First-principles data

Q: What does harmonic transition-state theory on RPBE//rev-vdW-DF2 give for CH2CHCHCCH2(a) → CH2CCHCCH2(a) + H(a) on the Mo(111) facet?
A: The log10 kf(200 °C) in s⁻¹ is 8.5, the log10 kf(300 °C) in s⁻¹ is 9.3, the log10 kf(400 °C) in s⁻¹ is 9.9, the log10 of the site-normalized backward rate constant in s⁻¹ at unit coverages, 300 °C is 6.0 and the log10 of the reaction probability per gas-surface collision at 300 °C is 0.0.